Calculated properties

compound & space group & case & theory & remark & result \\
\hline
TiTa$_2$SiC$_4$ & P3m1 & - & HSEsol & doubtful; without LO-TO splitting & highest optical phonon frequency at Γ 747 cm-1 \\
BaAg$_5$ & F$\bar{4}$3m & - & PBEsol+SOC & - & D(E) averaged from about 0.2 eV below to about 0.2 eV above E$_F$ 0.605 states/eV per atom \\
Mo$_3$In & Cmmm & in the unit cell of Nb$_3$In & HSEsol+SOC & - & D(E) averaged from about 0.2 eV below to about 0.2 eV above E$_F$ 0.540 states/eV per atom; average electron speed at the Fermi level 5.244 10⁵ m/s \\
Sc$_5$Ru & C2/m & - & PET-MAD-S 1.6 (machine-learned potential) & - & bulk modulus 64 GPa \\